Within r2SCAN molecular dynamics, a lattice Ge atom given an initial recoil energy in germanium (Fd-3m) (struck atom bonded to 4 Ge, 144 atoms per cell, 0 K, momentum transfer along [-1 -0.32 -0.49], 54° off the direction to a bonded atom, Ge lying 4.7 Å downrange at a lateral offset of 0.6 Å) is found to have a largest single-atom E_kin excluding the struck atom, following a recoil of 6.91 eV of 1.7 eV, a largest single-atom E_kin excluding the struck atom, following a recoil of 8.29 eV of 2.1 eV, a largest single-atom E_kin excluding the struck atom, following a recoil of 9.95 eV of 2.3 eV, a largest single-atom E_kin excluding the struck atom, following a recoil of 11.9 eV of 2.4 eV, a largest single-atom E_kin excluding the struck atom, following a recoil of 13.1 eV of 1.1 eV and a largest single-atom E_kin excluding the struck atom, following a recoil of 14.3 eV of 1.5 eV. Within r2SCAN+rVV10//rev-vdW-DF2, the reaction CH3CHO* → CH3CO* + H* on Mo(110) (remark: not checked against measurements) is found to have a ΔrE for separately adsorbed species of -0.60 eV.